* single gas-phase pair of neutral Ca and Kr atoms, lowest-energy electronic solution found, head-on encounter, energy as ECM: scalar-relativistic CCSD(T) (remark: not checked against measurements) minimum approach distance at an energy of 1 eV 2.532 Å, minimum approach distance at an energy of 3 eV 2.159 Å, minimum approach distance at an energy of 10 eV 1.792 Å, minimum approach distance at an energy of 30 eV 1.454 Å, minimum approach distance at an energy of 300 eV 0.809 Å, minimum approach distance at an energy of 1000 eV 0.546 Å
* an isolated pair of neutral Ca and V atoms, lowest electronic state found, head-on collision, by centre-of-mass energy: scalar-relativistic PBE0 (remark: not checked against measurements) minimum approach distance at an energy of 1 eV 1.987 Å, minimum approach distance at an energy of 3 eV 1.745 Å, minimum approach distance at an energy of 10 eV 1.470 Å, minimum approach distance at an energy of 30 eV 1.213 Å, minimum approach distance at an energy of 100 eV 0.930 Å, minimum approach distance at an energy of 300 eV 0.704 Å
* single gas-phase pair of neutral Fe and Sb atoms, lowest-energy electronic solution found, head-on encounter, energy as ECM: scalar-relativistic CCSD(T) (remark: not checked against measurements; less sure, as one determinant describes the pair poorly) minimum approach distance at an energy of 30 eV 1.390 Å, minimum approach distance at an energy of 100 eV 1.111 Å
* single gas-phase pair of neutral Na and Co atoms, lowest-energy electronic solution found, head-on encounter, energy as ECM: scalar-relativistic r2SCAN (remark: not checked against measurements; r2SCAN's free Co atom has a configuration that isn't the lowest in CCSD(T)) minimum approach distance at an energy of 1 eV 1.761 Å, minimum approach distance at an energy of 3 eV 1.587 Å, minimum approach distance at an energy of 10 eV 1.337 Å, minimum approach distance at an energy of 30 eV 1.099 Å, minimum approach distance at an energy of 100 eV 0.849 Å
* O–O pair (neutral atoms, isolated), lowest-energy electronic solution found, head-on encounter, energy as ECM: scalar-relativistic CCSD(T) (remark: not checked against measurements; the basis may hold a barely bound electron too tightly) minimum approach distance at an energy of 30 eV 0.726 Å
* single gas-phase pair of neutral Sc and Sb atoms, lowest-energy electronic solution found, head-on encounter, energy as ECM: scalar-relativistic MP2 (remark: not checked against measurements) minimum approach distance at an energy of 1 eV 1.993 Å, minimum approach distance at an energy of 3 eV 1.902 Å, minimum approach distance at an energy of 10 eV 1.701 Å, minimum approach distance at an energy of 30 eV 1.438 Å, minimum approach distance at an energy of 100 eV 1.136 Å, minimum approach distance at an energy of 300 eV 0.856 Å
* an isolated pair of neutral Se and La atoms, lowest electronic state found, head-on collision, by centre-of-mass energy: scalar-relativistic r2SCAN (remark: not checked against measurements) minimum approach distance at an energy of 300 eV 0.932 Å, minimum approach distance at an energy of 1000 eV 0.682 Å, minimum approach distance at an energy of 3000 eV 0.4807 Å
* single gas-phase pair of neutral N and Si atoms, lowest-energy electronic solution found, head-on encounter, energy as ECM: scalar-relativistic PBE0 (remark: not checked against measurements; the basis may hold a barely bound electron too tightly) minimum approach distance at an energy of 3000 eV 0.1746 Å
* an isolated pair of neutral Ge and In atoms, lowest electronic state found, head-on collision, by centre-of-mass energy: scalar-relativistic PBE0 (remark: not checked against measurements) minimum approach distance at an energy of 1 eV 1.973 Å, minimum approach distance at an energy of 3 eV 1.848 Å, minimum approach distance at an energy of 10 eV 1.630 Å, minimum approach distance at an energy of 30 eV 1.387 Å, minimum approach distance at an energy of 100 eV 1.119 Å, minimum approach distance at an energy of 300 eV 0.889 Å
* single gas-phase pair of neutral Rh and Pd atoms, lowest-energy electronic solution found, head-on encounter, energy as ECM: scalar-relativistic Hartree-Fock (remark: not checked against measurements) minimum approach distance at an energy of 3 eV 2.004 Å, minimum approach distance at an energy of 10 eV 1.701 Å, minimum approach distance at an energy of 30 eV 1.435 Å, minimum approach distance at an energy of 100 eV 1.156 Å, minimum approach distance at an energy of 300 eV 0.920 Å, minimum approach distance at an energy of 1000 eV 0.696 Å
* an isolated pair of neutral C and In atoms, lowest electronic state found, head-on collision, by centre-of-mass energy: scalar-relativistic CCSD(T) (remark: not checked against measurements) minimum approach distance at an energy of 1000 eV 0.4217 Å, minimum approach distance at an energy of 3000 eV 0.2695 Å
* an isolated pair of neutral Ca and La atoms, lowest electronic state found, head-on collision, by centre-of-mass energy: scalar-relativistic CCSD(T) (remark: not checked against measurements) minimum approach distance at an energy of 10 eV 1.832 Å, minimum approach distance at an energy of 30 eV 1.500 Å, minimum approach distance at an energy of 100 eV 1.156 Å, minimum approach distance at an energy of 300 eV 0.873 Å, minimum approach distance at an energy of 1000 eV 0.609 Å, minimum approach distance at an energy of 3000 eV 0.4233 Å
* single gas-phase pair of neutral F and Os atoms, lowest-energy electronic solution found, head-on encounter, energy as ECM: scalar-relativistic Hartree-Fock (remark: not checked against measurements; lacks spin-orbit coupling, which matters here) minimum approach distance at an energy of 1 eV 1.519 Å, minimum approach distance at an energy of 3 eV 1.453 Å, minimum approach distance at an energy of 10 eV 1.320 Å, minimum approach distance at an energy of 30 eV 1.138 Å, minimum approach distance at an energy of 100 eV 0.902 Å
* an isolated pair of neutral O and K atoms, lowest electronic state found, head-on collision, by centre-of-mass energy: scalar-relativistic LDA (remark: not checked against measurements) minimum approach distance at an energy of 1000 eV 0.3486 Å, minimum approach distance at an energy of 3000 eV 0.2135 Å
* single gas-phase pair of neutral Y and Mo atoms, lowest-energy electronic solution found, head-on encounter, energy as ECM: scalar-relativistic Hartree-Fock (remark: not checked against measurements) minimum approach distance at an energy of 3000 eV 0.4684 Å
* single gas-phase pair of neutral Ar and Rh atoms, lowest-energy electronic solution found, head-on encounter, energy as ECM: scalar-relativistic MP2 (remark: not checked against measurements) minimum approach distance at an energy of 1 eV 1.982 Å, minimum approach distance at an energy of 3 eV 1.788 Å, minimum approach distance at an energy of 10 eV 1.545 Å, minimum approach distance at an energy of 30 eV 1.295 Å, minimum approach distance at an energy of 100 eV 1.023 Å, minimum approach distance at an energy of 300 eV 0.801 Å
* single gas-phase pair of neutral Na and Zr atoms, lowest-energy electronic solution found, head-on encounter, energy as ECM: scalar-relativistic ωB97M-V (remark: not checked against measurements) minimum approach distance at an energy of 1 eV 2.180 Å, minimum approach distance at an energy of 3 eV 1.895 Å, minimum approach distance at an energy of 10 eV 1.561 Å, minimum approach distance at an energy of 30 eV 1.274 Å, minimum approach distance at an energy of 100 eV 0.949 Å, minimum approach distance at an energy of 300 eV 0.699 Å
* single gas-phase pair of neutral Zn and Ge atoms, lowest-energy electronic solution found, head-on encounter, energy as ECM: scalar-relativistic LDA (remark: not checked against measurements) minimum approach distance at an energy of 1 eV 1.796 Å, minimum approach distance at an energy of 3 eV 1.677 Å, minimum approach distance at an energy of 10 eV 1.475 Å, minimum approach distance at an energy of 30 eV 1.249 Å, minimum approach distance at an energy of 100 eV 1.000 Å, minimum approach distance at an energy of 300 eV 0.792 Å
* an isolated pair of neutral Nb and Pd atoms, lowest electronic state found, head-on collision, by centre-of-mass energy: scalar-relativistic r2SCAN (remark: not checked against measurements) minimum approach distance at an energy of 1 eV 1.784 Å, minimum approach distance at an energy of 3 eV 1.709 Å, minimum approach distance at an energy of 10 eV 1.560 Å, minimum approach distance at an energy of 30 eV 1.371 Å, minimum approach distance at an energy of 100 eV 1.132 Å, minimum approach distance at an energy of 300 eV 0.911 Å
* single gas-phase pair of neutral As and Lu atoms, lowest-energy electronic solution found, head-on encounter, energy as ECM: scalar-relativistic CCSD(T) (remark: not checked against measurements) minimum approach distance at an energy of 1 eV 1.909 Å, minimum approach distance at an energy of 3 eV 1.825 Å, minimum approach distance at an energy of 10 eV 1.643 Å, minimum approach distance at an energy of 30 eV 1.404 Å, minimum approach distance at an energy of 100 eV 1.133 Å, minimum approach distance at an energy of 300 eV 0.892 Å
* single gas-phase pair of neutral Mg and Ta atoms, lowest-energy electronic solution found, head-on encounter, energy as ECM: scalar-relativistic ωB97M-V (remark: not checked against measurements; lacks spin-orbit coupling, which matters here) minimum approach distance at an energy of 1 eV 2.284 Å, minimum approach distance at an energy of 3 eV 2.014 Å, minimum approach distance at an energy of 10 eV 1.646 Å, minimum approach distance at an energy of 30 eV 1.323 Å, minimum approach distance at an energy of 100 eV 1.020 Å
* single gas-phase pair of neutral Sc and W atoms, lowest-energy electronic solution found, head-on encounter, energy as ECM: scalar-relativistic LDA (remark: not checked against measurements; lacks spin-orbit coupling, which matters here) minimum approach distance at an energy of 1 eV 1.620 Å, minimum approach distance at an energy of 3 eV 1.566 Å, minimum approach distance at an energy of 10 eV 1.446 Å, minimum approach distance at an energy of 30 eV 1.280 Å, minimum approach distance at an energy of 100 eV 1.050 Å
* single gas-phase pair of neutral N and S atoms, lowest-energy electronic solution found, head-on encounter, energy as ECM: scalar-relativistic ωB97M-V (remark: not checked against measurements) minimum approach distance at an energy of 1 eV 1.163 Å, minimum approach distance at an energy of 3 eV 1.129 Å, minimum approach distance at an energy of 10 eV 1.047 Å, minimum approach distance at an energy of 30 eV 0.920 Å, minimum approach distance at an energy of 100 eV 0.731 Å, minimum approach distance at an energy of 300 eV 0.505 Å
* single gas-phase pair of neutral Ga and Tl atoms, lowest-energy electronic solution found, head-on encounter, energy as ECM: scalar-relativistic CCSD(T) (remark: not checked against measurements; lacks spin-orbit coupling, which matters here) minimum approach distance at an energy of 1 eV 2.043 Å, minimum approach distance at an energy of 3 eV 1.899 Å, minimum approach distance at an energy of 10 eV 1.672 Å, minimum approach distance at an energy of 30 eV 1.431 Å, minimum approach distance at an energy of 100 eV 1.163 Å
* an isolated pair of neutral Cd and Te atoms, lowest electronic state found, head-on collision, by centre-of-mass energy: scalar-relativistic r2SCAN (remark: not checked against measurements) minimum approach distance at an energy of 1000 eV 0.727 Å, minimum approach distance at an energy of 3000 eV 0.526 Å
* single gas-phase pair of neutral O and Rh atoms, lowest-energy electronic solution found, head-on encounter, energy as ECM: scalar-relativistic Hartree-Fock (remark: not checked against measurements) minimum approach distance at an energy of 3000 eV 0.291 Å
* single gas-phase pair of neutral Cu and Rh atoms, lowest-energy electronic solution found, head-on encounter, energy as ECM: scalar-relativistic MP2 (remark: not checked against measurements) minimum approach distance at an energy of 1 eV 1.794 Å, minimum approach distance at an energy of 3 eV 1.675 Å, minimum approach distance at an energy of 10 eV 1.489 Å, minimum approach distance at an energy of 30 eV 1.288 Å, minimum approach distance at an energy of 100 eV 1.046 Å, minimum approach distance at an energy of 300 eV 0.822 Å
* single gas-phase pair of neutral F and Ca atoms, lowest-energy electronic solution found, head-on encounter, energy as ECM: scalar-relativistic LDA (remark: not checked against measurements) minimum approach distance at an energy of 1 eV 1.338 Å, minimum approach distance at an energy of 3 eV 1.293 Å, minimum approach distance at an energy of 10 eV 1.177 Å, minimum approach distance at an energy of 30 eV 0.988 Å, minimum approach distance at an energy of 100 eV 0.760 Å, minimum approach distance at an energy of 300 eV 0.573 Å
* single gas-phase pair of neutral Y and Tl atoms, lowest-energy electronic solution found, head-on encounter, energy as ECM: scalar-relativistic MP2 (remark: not checked against measurements) minimum approach distance at an energy of 300 eV 0.982 Å, minimum approach distance at an energy of 1000 eV 0.733 Å, minimum approach distance at an energy of 3000 eV 0.532 Å
* single gas-phase pair of neutral Si and Se atoms, lowest-energy electronic solution found, head-on encounter, energy as ECM: scalar-relativistic LDA (remark: not checked against measurements) minimum approach distance at an energy of 1 eV 1.541 Å, minimum approach distance at an energy of 3 eV 1.499 Å, minimum approach distance at an energy of 10 eV 1.391 Å, minimum approach distance at an energy of 30 eV 1.214 Å, minimum approach distance at an energy of 100 eV 0.944 Å, minimum approach distance at an energy of 300 eV 0.708 Å
* single gas-phase pair of neutral Mn and Hf atoms, lowest-energy electronic solution found, head-on encounter, energy as ECM: scalar-relativistic CCSD(T) (remark: not checked against measurements; lacks spin-orbit coupling, which matters here) minimum approach distance at an energy of 100 eV 1.033 Å
* an isolated pair of neutral V and Te atoms, lowest electronic state found, head-on collision, by centre-of-mass energy: scalar-relativistic PBE0 (remark: not checked against measurements) minimum approach distance at an energy of 1 eV 1.887 Å, minimum approach distance at an energy of 3 eV 1.811 Å, minimum approach distance at an energy of 10 eV 1.644 Å, minimum approach distance at an energy of 30 eV 1.417 Å, minimum approach distance at an energy of 100 eV 1.131 Å, minimum approach distance at an energy of 300 eV 0.863 Å